## CaGeSr (Pnma)
HSE06 results
theoretical min. direct gap: 0.86 eV
theoretical band gap with SOC: 0.84 eV

## BBrN2Sr2 (R-3m)
HSE06 results
theoretical min. direct gap: 4.02 eV